With r2SCAN molecular dynamics, we obtain for one impact of a neutral 25 eV Kr atom on reconstructed F-terminated a-SiO2 surface (normal impact, in-plane distance from the aim point 0.56 Å for F (depth 1.4 Å) and 0.92 Å for Si (depth 2.3 Å), sample at 0 K, depths referenced to the topmost host atom, negative outward) (remark: the total energy wasn't well conserved; one trajectory, not a mean; a learned potential made the glass) an E_kin of the projectile at 1.3 fs of 25.02 eV, an E_kin of the projectile at 9.8 fs of 24.86 eV, an E_kin of the projectile at 18.5 fs of 23.13 eV, an E_kin of the projectile at 28 fs of 15.40 eV, an E_kin of the projectile at 41.2 fs of 8.45 eV and an E_kin of the projectile at 57.6 fs of 4.65 eV.